First-principles data

Ta<sub>2</sub>Nb<sub>3</sub>C<sub>5</sub> in Immm, no. 71, under uniaxial strain of -0.75% in the [100] direction / DFT (PBE) / electronic DOS in a window of about ±0.2 eV centered on the Fermi energy: 0.339 states/eV per atom
GeC<sub>5</sub>Si<sub>2</sub> in Cm, no. 8 / DFT (r2SCAN) / E<sub>form</sub>: 0.22 eV atom⁻¹